* tetragonal Ba2Al2O5 (space group #123), at 5 GPa: PBE0 calculated band gap Eg 3.39 eV
* CuTaVO6 (space group P-1), P-1 order with 67% unlike pairs: HSE06 (remark: not the ground state) calculated band gap Eg 2.97 eV
* monoclinic Zr2CoPtSi2 (space group #12): PBEsol calculated band gap Eg 0.00 eV
* trigonal ordered SnS1.5Te0.5 (space group #156), +3% uniaxial strain along [1-100], other dimensions held: SCAN calculated band gap Eg 0.00 eV
* InGaS2Se (space group Cm): HSE06 calculated band gap Eg 1.38 eV
* tetragonal Ca4AgO5 (space group #87): HSE06 calculated band gap Eg 0.00 eV
* rhombohedral PdZnO2 (space group #166), +1.8% shear strain between [1-100] and [0001]: SCAN+rVV10 calculated band gap Eg 0.00 eV
* tetragonal LuScCu2O2Se2 (space group #99), -4.5% uniaxial strain along [110], other dimensions held: PBEsol calculated band gap Eg 1.32 eV
* trigonal thallium(I) sulfide (space group #164), on the lattice of Tl2Se: WC (remark: doubtful: the gap is so narrow that the bands may be crossed or inverted) calculated band gap Eg 0.14 eV; vs measured: unstrained Tl2S (R-3): band gap = 1.2 eV
* monoclinic ZnCd5Se3Te3 (space group #6): HSE06 calculated band gap Eg 1.00 eV
* Cu4Al (space group P213): r2SCAN calculated band gap Eg 0.00 eV
* trigonal Sn2NbSe2Te4 (space group #156): HSE06+D3(BJ) calculated band gap Eg 0.00 eV
* hexagonal RbTlSc2S4 (space group #187): HSEsol calculated band gap Eg 2.04 eV
* monoclinic PtAgO2 (space group #10): r2SCAN calculated band gap Eg 0.60 eV
* tetragonal Ti2Fe2Ir2SnAl (space group #115), -3% uniaxial strain along [110]: WC calculated band gap Eg 0.00 eV
* monoclinic In2Al3AsSb4 (space group #8), on the lattice of Ga2Al3AsSb4: r2SCAN calculated band gap Eg 1.21 eV